Computed values

(110)-oriented cubic BP surface, 16.1 Å film | PBEsol | ionization potential 5.50 eV
(11-20)-oriented α-GeTe surface (R3m), 8.3 Å film | HSE06@PBE | ionization potential 4.71 eV
Ge2Sc2Se2Te3 (Cm), (010) surface, 5.7 Å film | PBEsol | ionization potential 4.76 eV
beta-Si3N4 (P63/m), (0001) surface, 7.3 Å film | HSE06 | ionization potential 6.63 eV
(001)-oriented Li9Bi2Sb surface (Immm), 21.0 Å film | r²SCAN | ionization potential 4.05 eV
(100)-oriented InAgTe2 surface (P-421m), 3.7 Å film | PBEsol | ionization potential 4.94 eV
SnPtS2Se2 (C2/m), freestanding sheet, 2 layers | HSE06@PBE | ionization potential 5.83 eV
ZnSe, slab cut parallel to the (10-10) plane, about 14 Å thick, with S for the outermost Se | HSE06@PBE | ionization potential 6.46 eV
(100)-oriented HfTiO4 surface (P21), 14.8 Å film | PBE | ionization potential 7.28 eV
BeGeAs2 (R3m), (11-20) surface, 7.6 Å film | PBEsol | ionization potential 4.98 eV
Hf4ZrSe10 (C2/m), freestanding sheet, 2 layers | r²SCAN+D3(BJ) | ionization potential 5.89 eV
MoW3S8, sheet | optB86b-vdW | ionization potential 5.94 eV
Li3AuH4O4 (Cm), freestanding sheet, 2 layers | rSCAN (remark: doubtful) | ionization potential 4.19 eV
(100)-oriented InAlN2 surface (Pna21), 14.3 Å film | HSE06@PBE | ionization potential 6.15 eV
(100)-oriented SrSnN2 surface (P4/nmm), 4.0 Å film | PBE | ionization potential 3.49 eV
InP, slab cut parallel to the (110) plane, about 10 Å thick, with Sb for the outermost P | r²SCAN+rVV10 | ionization potential 4.45 eV